Simulation summary

At the HSE level, Ag3TiF7 [Cm] shows an E_form of -2.23 eV atom⁻¹.
At the DFT-LDA level, CuAlO₂ [Pna2₁] (remark: doubtful: it includes the strain energy of another functional's geometry) shows an E_form of -2.10 eV atom⁻¹.
According to r²SCAN, Ta₄V₄AlSn₃ [P2/m] has an E_form of 0.02 eV atom⁻¹.
According to GGA-PBEsol, MgCd₄Te₃S₂ [Cm] has an E_form of -0.57 eV atom⁻¹.
According to HSE, SbGa₃N₂As₂ [P3m1] has an E_form of -0.01 eV atom⁻¹.
According to SevenNet-l3i5 (machine-learned potential), NiPtAs₄ [P2₁/c] has an E_form of -0.40 eV atom⁻¹.
According to RPA@r2SCAN, HfZrCSe [R3m] (remark: doubtful: it includes the strain energy of another functional's geometry) has an E_form of -1.33 eV atom⁻¹.
According to DFT-LDA, CaAl₂P₂ [R3̄m] has an E_form of -0.79 eV atom⁻¹.
At the HSE level, La₂Lu₃ZrGa₄ [C222] shows an E_form of -0.49 eV atom⁻¹.
At the r²SCAN level, CsYIn₂I₅Br [P1] shows an E_form of -1.41 eV atom⁻¹.
At the OFR2 level, Cd₃HgS₂Te₂ [P3m1] shows an E_form of -0.46 eV atom⁻¹.
At the optB86b-vdW level, InAl₄As₄Sb [R3m] (remark: doubtful: it includes the strain energy of another functional's geometry) shows an E_form of -0.33 eV atom⁻¹.
According to GGA-PBEsol, Ti₄AuCu [P4/mmm] has an E_form of -0.25 eV atom⁻¹.
At the r²SCAN level, Ni₄GaAl₃ [P4/mmm] shows an E_form of -0.60 eV atom⁻¹.
According to r²SCAN, PbHfO₃ [P2₁/m] has an E_form of -2.82 eV atom⁻¹.
At the SevenNet-l3i5 (machine-learned potential) level, VW₂C₂ [Immm] shows an E_form of -0.12 eV atom⁻¹.
According to OFR2, Zr₃RhGa₅ [P6̄2m] (remark: doubtful: it includes the strain energy of another functional's geometry) has an E_form of -0.71 eV atom⁻¹.
At the GGA-PBEsol level, Ba₂LaTaSe₆ [R3̄] shows an E_form of -1.52 eV atom⁻¹.
At the optB88-vdW level, Ti3Fe [Immm] shows an E_form of -0.23 eV atom⁻¹.
At the r2SCAN+rVV10 level, ZrCoGe [P4/nmm] shows an E_form of -0.68 eV atom⁻¹.
According to r2SCAN+SOC, Ba₂Pd₃Ga [Pmm2] has an E_form of -0.61 eV atom⁻¹.
At the r2SCAN+SOC level, Mg6Pd2Al [P-3m1] shows an E_form of -0.31 eV atom⁻¹.
According to rVV10, MgWSe₄ [C2/c] has an E_form of -0.43 eV atom⁻¹.
According to HSE, PdPt₃Zn₄ [P4/mmm] has an E_form of -0.73 eV atom⁻¹.
According to mBEEF, Rb₃Na₂I₅ [Immm] has an E_form of -1.66 eV atom⁻¹.
According to PET-OMat-S (machine-learned potential), SrNiCuZn [R3m] has an E_form of -0.19 eV atom⁻¹.
At the HSE level, Zn2SnSeS3 [Cm] shows an E_form of -0.69 eV atom⁻¹.
According to TM, TiCoAl₂ [P4/mmm] has an E_form of -0.50 eV atom⁻¹.
According to PET-OMat-S (machine-learned potential), Ta3TiRh2 [P4mm] has an E_form of -0.36 eV atom⁻¹.
At the HSE level, Ti₃NbSi₂ [Cmmm] (remark: doubtful: it includes the strain energy of another functional's geometry) shows an E_form of -0.59 eV atom⁻¹.
At the AM05 level, Sr3Ga2As4 [C2/m] (remark: doubtful: it includes the strain energy of another functional's geometry) shows an E_form of -0.89 eV atom⁻¹.
At the DFT-LDA level, MoP2 [C2/m] shows an E_form of -0.63 eV atom⁻¹.